DFT results

Ag4Hg2Sn2Se7S (Pm) by DFT (PBEsol) → excess enthalpy over a mechanical mixture of Pmn21 Ag2HgSnSe4 and Pmn21 Ag2HgSnS4 -0.143 meV/atom